Computed values

DFT (PBEsol) predicts that ordered PbS₀.₂Se₀.₈ (Immm) has a calculated band gap of 0.17 eV.
HSE06 hybrid DFT gives a sheet of GeBi₂Te₄ (remark: doubtful: the step to a band edge, which was taken from another method's bands, may not hold here) a calculated band gap of 0.60 eV.
B3LYP gives Sr2AlNbO6 (P4/mmm) (-3% biaxial strain in the (100) plane, other dimensions held) a calculated band gap of 2.06 eV.
DFT-LDA gives Ga5AlN4P2 (Cm) (+2% biaxial strain in the (001) plane) a calculated band gap of 0.00 eV.